First-principles data

DD-PBE0 + transition-state theory with r2SCAN prefactors predicts that an O vacancy in amorphous InGaZnO4 of low density (5.53 g/cm³) (168-atom sample no. 8) (remark: a learned potential made the glass; not checked against measurements) has a log10 of the defect's diffusivity in cm²/s (at 100 °C, Fermi level at the conduction band minimum, with trapping at charge 0) of -35.0, a log10 of the defect's diffusivity in cm²/s (at 200 °C, Fermi level at the conduction band minimum, with trapping at charge 0) of -28.0, a log10 of the defect's diffusivity in cm²/s (at 300 °C, Fermi level at the conduction band minimum, with trapping at charge 0) of -23.5 and a log10 of the defect's diffusivity in cm²/s (at 400 °C, Fermi level at the conduction band minimum, with trapping at charge 0) of -20.3.
r2SCAN + transition-state theory predicts that O-site vacancy in amorphous quaternary In–Ga–Zn–O, In:Ga:Zn = 1:4:1 (sample #4, 174 atoms) (remark: a learned potential made the glass; not checked against measurements) has a log10 of the defect's diffusivity in cm²/s (charge +2, at 100 °C) of -13.2, a log10 of the defect's diffusivity in cm²/s (charge +2, at 200 °C) of -10.6, a log10 of the defect's diffusivity in cm²/s (charge +2, at 300 °C) of -9.0 and a log10 of the defect's diffusivity in cm²/s (charge +2, at 400 °C) of -7.9.
r2SCAN + transition-state theory gives an O vacancy in amorphous In-Zn oxide (In:Zn = 2:1) (168-atom sample no. 2) (remark: a learned potential made the glass; not checked against measurements; the highest saddle's energy is only estimated) a log10 of the defect's diffusivity in cm²/s (charge +2, at 100 °C) of -14.7, a log10 of the defect's diffusivity in cm²/s (charge +2, at 200 °C) of -11.9, a log10 of the defect's diffusivity in cm²/s (charge +2, at 300 °C) of -10.2 and a log10 of the defect's diffusivity in cm²/s (charge +2, at 400 °C) of -8.9.
r2SCAN + transition-state theory predicts that interstitial H in a non-crystalline In-Ga-Zn mixed oxide (In:Ga:Zn = 1:3:6 by moles of metal) (sample #1, 154 atoms) (remark: a learned potential made the glass; the activation energy is too high, to judge by measurements) has a log10 of the defect's diffusivity in cm²/s (at 100 °C, Fermi level at the conduction band minimum, with trapping at charge -1) of -17.1, a log10 of the defect's diffusivity in cm²/s (at 200 °C, Fermi level at the conduction band minimum, with trapping at charge -1) of -13.7, a log10 of the defect's diffusivity in cm²/s (at 300 °C, Fermi level at the conduction band minimum, with trapping at charge -1) of -11.5 and a log10 of the defect's diffusivity in cm²/s (at 400 °C, Fermi level at the conduction band minimum, with trapping at charge -1) of -10.0.
DD-PBE0 + transition-state theory with r2SCAN prefactors predicts that oxygen vacancy in amorphous Ga–Zn–O (Ga:Zn = 1:2) (sample #4, 156 atoms) (remark: a learned potential made the glass; not checked against measurements; the highest saddle's energy is only estimated) has a log10 of the defect's diffusivity in cm²/s (at 100 °C, Fermi level at the conduction band minimum, with trapping at charge 0) of -41.2, a log10 of the defect's diffusivity in cm²/s (at 200 °C, Fermi level at the conduction band minimum, with trapping at charge 0) of -32.4, a log10 of the defect's diffusivity in cm²/s (at 300 °C, Fermi level at the conduction band minimum, with trapping at charge 0) of -26.7 and a log10 of the defect's diffusivity in cm²/s (at 400 °C, Fermi level at the conduction band minimum, with trapping at charge 0) of -22.7.
HSE06 (relaxed in HSE06) + transition-state theory with r2SCAN prefactors predicts that interstitial H in amorphous Ga2O3 (180-atom sample no. 8) (remark: a learned potential made the glass; the activation energy is too high, to judge by measurements) has a log10 of the defect's diffusivity in cm²/s (charge +1, at 100 °C) of -19.1, a log10 of the defect's diffusivity in cm²/s (charge +1, at 200 °C) of -15.5, a log10 of the defect's diffusivity in cm²/s (charge +1, at 300 °C) of -13.1 and a log10 of the defect's diffusivity in cm²/s (charge +1, at 400 °C) of -11.4.
HSE06 + transition-state theory with r2SCAN prefactors predicts that oxygen vacancy in amorphous In–Ga–O (In:Ga = 1:5) (sample #8, 180 atoms) (remark: a learned potential made the glass; not checked against measurements) has a log10 of the defect's diffusivity in cm²/s (charge +2, at 100 °C) of -21.4, a log10 of the defect's diffusivity in cm²/s (charge +2, at 200 °C) of -17.2, a log10 of the defect's diffusivity in cm²/s (charge +2, at 300 °C) of -14.4 and a log10 of the defect's diffusivity in cm²/s (charge +2, at 400 °C) of -12.5.
HSE06 (relaxed in HSE06) + transition-state theory with r2SCAN prefactors predicts that O-site vacancy in amorphous quaternary In–Ga–Zn–O, In:Ga:Zn = 3:2:1 (sample #8, 174 atoms) (remark: a learned potential made the glass; not checked against measurements) has a log10 of the defect's diffusivity in cm²/s (at 100 °C, Fermi level at the conduction band minimum, with trapping at charge 0) of -21.8, a log10 of the defect's diffusivity in cm²/s (at 200 °C, Fermi level at the conduction band minimum, with trapping at charge 0) of -17.6, a log10 of the defect's diffusivity in cm²/s (at 300 °C, Fermi level at the conduction band minimum, with trapping at charge 0) of -14.7 and a log10 of the defect's diffusivity in cm²/s (at 400 °C, Fermi level at the conduction band minimum, with trapping at charge 0) of -12.7.
r2SCAN + transition-state theory gives amorphous indium gallium oxide (In:Ga = 1:2 in atomic ratio) with interstitial hydrogen (sample-averaged) (remark: a learned potential made the glass; the activation energy is too high, to judge by measurements) a log10 of the defect's diffusivity in cm²/s (charge +1, at 100 °C) of -19.0, a log10 of the defect's diffusivity in cm²/s (charge +1, at 200 °C) of -15.3, a log10 of the defect's diffusivity in cm²/s (charge +1, at 300 °C) of -12.9 and a log10 of the defect's diffusivity in cm²/s (charge +1, at 400 °C) of -11.2.
r2SCAN + transition-state theory predicts that amorphous indium gallium oxide (In:Ga = 2:1 in atomic ratio) with interstitial hydrogen (sample #7, 180 atoms) (remark: a learned potential made the glass; the activation energy is too high, to judge by measurements) has a log10 of the defect's diffusivity in cm²/s (charge +1, at 100 °C) of -19.0, a log10 of the defect's diffusivity in cm²/s (charge +1, at 200 °C) of -15.4, a log10 of the defect's diffusivity in cm²/s (charge +1, at 300 °C) of -13.1 and a log10 of the defect's diffusivity in cm²/s (charge +1, at 400 °C) of -11.5.